Computed values

LiBeP [P4/nmm] by hybrid DFT (HSE06) → calculated electronic band gap 1.76 eV
Sr2Mg3Ag [R-3m] by DFT (PBE) → calculated electronic band gap 0.00 eV
tetragonal KN3 [I4/mcm] by DFT (r2SCAN) → calculated electronic band gap 4.67 eV
ZrRhSb [Pnma] by hybrid DFT (HSE06) → calculated electronic band gap 0.00 eV
(NH4)2PdCl4 [P422] by HSE06+D3 → calculated electronic band gap 3.26 eV
CsNbN2 [I-42d] by hybrid DFT (HSE06) → calculated electronic band gap 2.63 eV
AgGaTeSe [Cc] by DD-RSH-CAM with spin-orbit coupling → calculated electronic band gap 1.51 eV
Si2O3F2 [P2_13] by hybrid DFT (HSE06) → calculated electronic band gap 8.27 eV
Cs2SnSe3 [C2/m] by hybrid DFT (HSE06) → calculated electronic band gap 2.80 eV
Ge2TeO6 [P-31m] by hybrid DFT (HSE06) → calculated electronic band gap 3.07 eV
BaPb2Cl6 [P31m] by vdW-DF-cx → calculated electronic band gap 3.06 eV
LiBS4 [C2/c] by DFT (r2SCAN) → calculated electronic band gap 2.13 eV